Calculated properties

- ordered Hf₀.₅Zr₀.₅O₂ (space group #115), +3% biaxial strain in the (001) plane: HSE06@PBE calculated direct band gap 5.781 eV
- thallium bromide (TlBr), 2D sheet: r²SCAN VBM depth below vacuum 5.7 eV
- CsAsTe₂ (space group #127): PET-MAD-S 1.6 (machine-learned potential) bulk modulus B 17 GPa
- TaPt₃ (space group #221): PBEsol enthalpy of formation -0.6 eV atom⁻¹
- Hf3SiO8 (space group P-4m2): PBEsol atomic volume 10 Å3/atom
- In₂NBr (space group #160): PBEsol (remark: doubtful) directionally averaged hole effective mass (harmonic mean) 0.288 m0
- Pd₂CuSn (space group #187): RPBE enthalpy of formation -0.2 eV atom⁻¹
- Nb₃Mo₂CN₄ (space group #38), +1.5% biaxial strain in the (001) plane: PBE calculated E_gap 0.0 eV
- SiC (space group P63/mmc), on the lattice of GeC: LDA conduction-band effective mass 0.12 m0; vs observed: unstrained SiC (α, P63mc): electron mass = 0.6 m_e (averaged effective mass)
- TaNbMoSi6 (space group P2221), P2221 order with 0% unlike pairs: PBEsol atomic volume 14 Å3/atom
- VNiF (space group #160), -1.5% biaxial strain in the (0001) plane: PBE atomic volume 11 Å3/atom
- Rb2K3Cl5 (space group C2/m): HSE06 calculated direct band gap 6.557 eV